DFT results

According to rev-vdW-DF2//r2SCAN+rVV10, the reaction O-H* + MoOF4 → O-MoF4(OH)* on Cu2O(100) with 5.6 bridging OH per nm² (a model of copper's native oxide) (1.43 nm² cell) (remark: r2SCAN+rVV10 missed its lab check on barriers; an electron probably moves on adsorption) has an activation barrier (from the adsorbed state) of 1.16 eV.

According to LAK + defect scattering theory, a titanium-on-aluminum antisite (Ti_Al) in Al₂Ti (space group Cmmm) (the Al 4j position (a < b)) (remark: not checked against measurements) has a residual resistivity in the dilute limit (averaged over directions) of 46.5 μΩ cm per at.%.

According to rev-vdW-DF2, an adlayer of SiF on Ru/Si-terminated CsCl-type RuSi(110) (0.97 nm² cell) (remark: the surface itself rearranges) has a work function (9.3 per nm²) of 6.43 eV, a mean Bader charge per adsorbate (9.3 per nm²) of 0.29 e, a work function (10.3 per nm²) of 6.45 eV, a mean Bader charge per adsorbate (10.3 per nm²) of 0.24 e, a work function (12.3 per nm²) of 6.49 eV and a mean Bader charge per adsorbate (12.3 per nm²) of 0.27 e.

According to RPBE on rescaled rev-vdW-DF2 geometries, outward hopping of H atoms at the stepped (211) facet of Ir (1.4 H atoms/nm², from the lowest-energy site at a depth of 2.15–4.3 Å to the lowest-energy site within 2.15 Å below the surface) has an overall barrier (without zero-point energy) of 0.34 eV.